compound, case, functional, remark, result
bare W(110), "reaction Hf(OtBu)4 → C16H35HfO4* + H* (by C-H scission; Hf(OtBu)4 = tetrakis(tert-butoxo)hafnium) at a full inhibitor layer of 3-hexyne (bound by hexyne → C6H9* + ½ H2; 3.4 per nm²), less one molecule per cell,, 1.48 nm² cell", optB88-vdW//r2SCAN+rVV10, not checked against measurements; an unconfirmed saddle, "transition-state energy relative to the separated reactants -0.02 eV; change in transition-state energy on inhibition, inhibited minus uninhibited, most favourable site on each surface 2.34 eV"
amorphous Al2O3 with 7.2 OH per nm², "reaction [C6H5S]* + Mo(CO)6 → [C6H5S]Mo(CO)5* + CO at a full inhibitor layer of benzenethiol (bound by PhSH + OH* → C6H5S* + H2O; 2.7 per nm²), 1.11 nm² cell", HSE06-D3(BJ)//r2SCAN+rVV10, "not checked against measurements; from a constrained structure, not a true saddle; one patch of a glass that a learned potential made; the slab has a lower form", transition-state energy relative to the separated reactants 0.38 eV; surface reaction barrier starting from the adsorbed state 1.35 eV